{"formula": "Au (110) deposited on GaAs (110)", "xc": "r2SCAN+rVV10", "shortest distance across the interface [Å]": 2.49, "dipole potential step across the interface [eV]": 0.419}
{"formula": "Pnma MgB4(100) on R-3c GaBO3(10-14)", "xc": "r2SCAN+rVV10 with HSE06 band edges", "valence-band offset (film minus the substrate) [eV]": 5.69, "conduction-band offset (film minus the substrate) [eV]": 0.0549}
{"formula": "AlAs/InGaAs (In content 18.75%) interface, pseudomorphic on GaAs(001)", "xc": "HSE06 + SOC", "conduction-band offset (second layer minus the first layer) [eV]": -0.278, "valence-band offset (first layer minus the second layer) [eV]": -0.659, "calculated band gap of the first layer [eV]": 1.97, "calculated band gap of the second layer [eV]": 1.03}
{"formula": "Y0.7P0.3O1.8/4H-SiC", "xc": "dielectric-dependent PBE0", "remark": "a learned potential made the glass", "calculated insulator bandgap E_g [eV]": 7.06}
{"formula": "interface between Cd and CdTe (110)", "xc": "r²SCAN", "areal energy density of the interface [J/m²]": 0.536}
{"formula": "Al (111) deposited on Au (111)", "xc": "r2SCAN+rVV10", "ideal work of separation [J/m²]": 2.47, "shortest distance across the interface [Å]": 2.52, "work function difference (film minus the substrate) [eV]": -1.18}
{"formula": "Ca2ZnN2 (001) deposited on Y2Ti2O7 (100)", "xc": "r2SCAN+rVV10", "ideal work of separation [J/m²]": 1.17, "shortest distance across the interface [Å]": 1.98, "dipole potential step across the interface [eV]": -2.45}
{"formula": "Pb (111)/Al-terminated LiAlO2 (101) interface", "xc": "r2SCAN+rVV10", "remark": "this method failed a lab check: a work of adhesion's change between two substrates", "ideal work of separation [J/m²]": 0.640, "W_ad (capped at 2γ_metal) [J/m²]": 0.638, "wetting angle [deg]": 68.2}
{"formula": "Pmc21 AlInN2(100) [wurtzite (11-20)] on I-4 ZnGa2Se4(100)", "xc": "r2SCAN+rVV10", "ideal work of separation [J/m²]": 0.483, "shortest distance across the interface [Å]": 2.51, "dipole potential step across the interface [eV]": 0.534}
{"formula": "NiSb (10-10) deposited on tetragonal HfO2 (001)", "xc": "r2SCAN+rVV10", "remark": "this method failed a lab check: work of separation", "ideal work of separation [J/m²]": 0.337}
{"formula": "HfSe3/PbBi2Te4 heterobilayer", "xc": "r2SCAN+rVV10 with HSE06 band edges", "remark": "this method failed a lab check: barrier for holes", "valence-band offset (bottom layer minus the top layer) [eV]": 0.115}
{"formula": "Al (111) on Rb2O (111)", "xc": "r2SCAN+rVV10 with HSE06 band edges", "remark": "this method failed a lab check: a barrier's change between two metals on one substrate", "n-type Schottky barrier [eV]": 2.02, "p-type Schottky barrier [eV]": 0.724}